Compound	Symmetry	Theory	Remark	E_f [eV per atom]
In8PAs6Sb	No. 25	PBE+D3(BJ)	doubtful: it includes the strain energy of another functional's geometry	-0.16